Calculated properties

crystal	symmetry	method	bulk modulus B_0 [GPa]
tetragonal In₂Y	I4₁/amd	r2SCAN	60
NaCl-type terbium monobismuthide	-	r2SCAN+rVV10	62
tetragonal Ga₄InAu₃Ba₂	P4̄m2	r2SCAN	65
tetragonal CrMo₄Ta₅	P4/mmm	r2SCAN	223
cubic Al₂Y₆N	Fm3̄m	r2SCAN	64
orthorhombic titanyl fluoride (TiOF₂)	C222₁	r2SCAN+rVV10	61
rhombohedral BaGe₇P₁₂	R3̄	r2SCAN	50
monoclinic C₁₀H₁₈N₂O₈Zn	P2₁/c	r2SCAN+rVV10	20
Sr2Zn3Ga4Al	P-4m2	r2SCAN	60
triclinic Mn₂Si₄O₁₁	P1̄	r2SCAN+U	87
Gd3ScO6	R-3	r2SCAN	150
orthorhombic In₄PdIrBa₂	Amm2	r2SCAN	48